Calculated properties

We ran r2SCAN on monoclinic Cu5Te2S2 (C2/m) and found that its theoretical band-gap energy (incl. SOC) is 0.00 eV.

When rhombohedral CaC2O2N2 (calcium cyanate) (R3c) is calculated with r2SCAN, the average QTAIM atomic volume of Ca is 12.6 Å3, the average QTAIM atomic volume of C is 3.9 Å3, the average QTAIM atomic volume of O is 15.0 Å3 and the average QTAIM atomic volume of N is 13.2 Å3.